Computed values

Crystal; Symmetry; Case; Functional; Remark; Result
AlMoNb2; P42/mmc; -; HSE06 hybrid DFT; -; density of states within about 0.4 eV of the Fermi level 0.563 states/eV per atom
Mg2SiSnSr2; P21/m; on the lattice of Sr2Mg2SiGe; HSE06 hybrid DFT; -; density of states within about 0.4 eV of the Fermi level 0.081 states/eV per atom
Ge2Ni2U; I4/mmm; +1% biaxial strain in the (100) plane; DFT (PBEsol); -; "density of states within about 0.4 eV of the Fermi level 1.686 states/eV per atom; largest spin moment on one atom 1.812 μB; energy relative to the unstrained cell 1.831 meV/atom; mean in-plane stress, positive in tension 1.798 GPa"
NbSSe; R-3m; -; rev-vdW-DF2; -; density of states within about 0.4 eV of the Fermi level 0.528 states/eV per atom
Y6P2SbAs3; Cm; -; r2SCAN meta-GGA; -; density of states within about 0.4 eV of the Fermi level 0.110 states/eV per atom
Fe5Si7; I4mm; -; DFT (PBEsol); -; "density of states within about 0.4 eV of the Fermi level 0.819 states/eV per atom; spin polarisation near the Fermi level -16.71 %; largest spin moment on one atom 0.395 μB"
Ge3Si5Y4; C2; on the lattice of Y4Sn3Si5; r2SCAN meta-GGA; -; density of states within about 0.4 eV of the Fermi level 0.403 states/eV per atom
In3Rh; P42/mnm; -; optB88-vdW; -; density of states within about 0.4 eV of the Fermi level 0.355 states/eV per atom
Ag4AlGa; Pmc21; -; HSE06 hybrid DFT; -; density of states within about 0.4 eV of the Fermi level 0.200 states/eV per atom
OsBi6O12; R-3; -; r2SCAN+rVV10; -; density of states within about 0.4 eV of the Fermi level 0.317 states/eV per atom
HfMo2O8V; C222; -; r2SCAN meta-GGA; not the ground state; "density of states within about 0.4 eV of the Fermi level 0.454 states/eV per atom; spin polarisation near the Fermi level 95.38 %; largest spin moment on one atom 1.585 μB"
Ni3Pt5; P4/mmm; spins alternating (110) planes; DFT (PBEsol); -; "density of states within about 0.4 eV of the Fermi level 1.734 states/eV per atom; largest spin moment on one atom 0.308 μB; energy relative to the ferromagnetic start 27.31 meV per Ni atom"
NbS8Sn2Zr; Pm; -; rev-vdW-DF2; -; density of states within about 0.4 eV of the Fermi level 0.225 states/eV per atom
BiTe; F-43m; -; r2SCAN+D3(BJ); -; density of states within about 0.4 eV of the Fermi level 0.817 states/eV per atom
BaNb7O9; P4/mmm; -; r2SCAN meta-GGA; -; density of states within about 0.4 eV of the Fermi level 0.237 states/eV per atom
IrNi3Si5Ta3; R3m; -; v2-sregTM; -; density of states within about 0.4 eV of the Fermi level 0.427 states/eV per atom
AgLaSb; P63/mmc; on the lattice of LaCuSb; DFT-LDA; -; density of states within about 0.4 eV of the Fermi level 0.211 states/eV per atom
GeP2; Pa-3; -; HSEsol; -; density of states within about 0.4 eV of the Fermi level 0.184 states/eV per atom
HfNi4Zr; P-3m1; -; HSE06 hybrid DFT; -; density of states within about 0.4 eV of the Fermi level 0.551 states/eV per atom
CoPd3Pt3; R3m; spins ferromagnetic; DFT (PBEsol); -; "density of states within about 0.4 eV of the Fermi level 1.406 states/eV per atom; spin polarisation near the Fermi level -14.13 %; largest spin moment on one atom 2.000 μB"
Au2Ba3P4Zn2; P-3m1; at 8 GPa; HSE03; -; density of states within about 0.4 eV of the Fermi level 0.120 states/eV per atom
NiPt3Se8; R-3m; -; r2SCAN+rVV10; -; density of states within about 0.4 eV of the Fermi level 0.204 states/eV per atom
Co2Fe5Ni5; C2/m; -; HSE06 hybrid DFT; -; "density of states within about 0.4 eV of the Fermi level 0.301 states/eV per atom; spin polarisation near the Fermi level -32.36 %; largest spin moment on one atom 3.321 μB"
Sc2CrNi9; P4/mmm; -; DFT (PBEsol); -; "density of states within about 0.4 eV of the Fermi level 0.860 states/eV per atom; spin polarisation near the Fermi level 30.18 %; largest spin moment on one atom 1.155 μB"